Calculated properties

- Cs₂SrCdI₆ [R3, #146], (022̄1) surface: r²SCAN+rVV10 surface energy 0.19 J/m2
- Ti9SnSi2C6 [P-3m1]: r2SCAN meta-GGA bulk modulus 183 GPa
- Mn₃Co₄Al [Im3̄m, #229]: r2SCAN meta-GGA computed band gap 0.00 eV
- ZnNiO2 [R-3m]: r²SCAN+U magnetic moment 0.00 μB/atom
- InVO₃ [P6₃mc, #186]: r²SCAN+U density 5.98 g/cm³, energy above competing phases 91 meV/atom
- CuIn₂Ge₂N₅ [Pna2₁, #33]: r2SCAN meta-GGA magnetic moment 0.00 μB/atom
- Cu₂Ta₄O₁₁ [C2/c, #15]: HSE06 hybrid DFT computed band gap 2.52 eV
- CoMnFeCrN₄ [Pc, #7]: r2SCAN meta-GGA formation energy -0.30 eV/atom
- TcCCl7 [P-1]: r²SCAN+rVV10 volume 23.5 Å³/atom
- Cu2SnPS4F [P21/c]: r²SCAN+rVV10 magnetic moment 0.00 μB/atom
- MgSn18S41 [P1]: r²SCAN+rVV10 bulk modulus 28 GPa
- Nb₅N₄ [Pmn2₁, #31]: r2SCAN meta-GGA formation energy -1.19 eV/atom
- Y₂NbS₅ [P1̄, #2]: r²SCAN+rVV10 volume 21.1 Å³/atom
- Co₂GeS₄ [Pnma, #62]: r2SCAN meta-GGA volume 16.5 Å³/atom
- BNO₄ [Cc, #9], (100) surface: r²SCAN+rVV10 surface energy 0.14 J/m2
- LaPO₄ [I4₁/a, #88]: r2SCAN meta-GGA shear modulus 43.3 GPa, Young's modulus 118 GPa [experimental value: LaPO4 (monazite, P21/c): shear modulus = 52 GPa, Young's modulus = 133 GPa]